Task: estimate the PBEsol result for half-Heusler MgPtSb.
Answer: incompressibility 102 GPa